Simulation summary

U-Ir-Sn compound U<sub>2</sub>Ir<sub>2</sub>Sn [P4/mbm]
functional: PBEsol+SOC
remark: doubtful
electronic density of states near the Fermi level (within about 0.4 eV): 1.831 states/eV per atom
max. atomic spin moment m<sub>s</sub>: 0.636 μB
magnitude of the largest atomic orbital magnetic moment: 1.060 μB

Au-Zn compound AuZn<sub>5</sub> [P2<sub>1</sub>/m]
functional: DFT-PBEsol
electronic density of states near the Fermi level (within about 0.4 eV): 0.257 states/eV per atom

Sc<sub>5</sub>ZrN<sub>6</sub> (scandium zirconium nitride) [C2/m]
functional: DFT-r2SCAN
electronic density of states near the Fermi level (within about 0.4 eV): 0.127 states/eV per atom

Zr2NbCN2 [P-3m1], Si substituting for C, 11.1% Si
functional: DFT-HSE06
electronic density of states near the Fermi level (within about 0.4 eV): 0.259 states/eV per atom

Ni3In [Pm-3m]
functional: OFR2
electronic density of states near the Fermi level (within about 0.4 eV): 0.955 states/eV per atom
near-E<sub>F</sub> spin polarization: -34.18 %
max. atomic spin moment m<sub>s</sub>: 0.280 μB

Y-Hg compound YHg<sub>3</sub> [P6<sub>3</sub>/mmc], Ag-for-Hg substitution (AgHg), 1 of 18 replaced
functional: TM
electronic density of states near the Fermi level (within about 0.4 eV): 0.535 states/eV per atom

MgNi<sub>4</sub>As<sub>2</sub> (magnesium nickel arsenide) [P4<sub>2</sub>/mnm], neutral Ni-on-Mg antisite defect (NiMg), periodic cell with 28 atoms
functional: DFT-r2SCAN
electronic density of states near the Fermi level (within about 0.4 eV): 0.603 states/eV per atom

discandium carbide (Sc<sub>2</sub>C) [P-3m1], Fe-for-Sc substitution (FeSc), 1 of 18 replaced
functional: optB86b-vdW
electronic density of states near the Fermi level (within about 0.4 eV): 0.854 states/eV per atom
near-E<sub>F</sub> spin polarization: -12.68 %
net spin magnetization integrated over the cell: 1.884 μB
max. atomic spin moment m<sub>s</sub>: 2.225 μB